- CH3 adsorbed on (10-15)-oriented Ru precovered with ethylbenzene at 1.8 × 10¹⁴ molecules/cm², 1.69 nm² cell, PhEt: ethylbenzene: optB88-vdW//rev-vdW-DF2 (remark: the same calculation in rev-vdW-DF2 missed its lab check on clean surfaces; the clean surface's cell may differ in width) E_ads − E_ads(clean surface), positive if weaker 0.23 eV
- NH2(ad) on a Mo(110) slab preloaded with 2.3 acac ligands per nm², 1.75 nm² cell, acac: acetylacetonate: rev-vdW-DF2 (remark: this method missed its lab check on clean surfaces; the layer rearranges into a lower form than its reference; the clean surface's cell may differ in width) E_ads − E_ads(clean surface), positive if weaker 0.17 eV
- Ir(EtCp)(cod) adsorbed on Ir(211) precovered with 7.7 O per nm², 1.82 nm² cell, cod: 1,5-cyclooctadiene: RPBE//rev-vdW-DF2 (remark: the same calculation in rev-vdW-DF2 missed its lab check on clean surfaces; an adsorbate's ring lies on the surface, and has nearly left its metal; it binds differently on the clean surface) E_ads − E_ads(clean surface), positive if weaker 0.24 eV